According to r2SCAN with HSE06 band edges, an O interstitial (O(i)) in FrSc(SeO4)2 in #147 has a FWHM at 300 K of the luminescence from hole capture by a centre of charge -2 of 0.68 eV.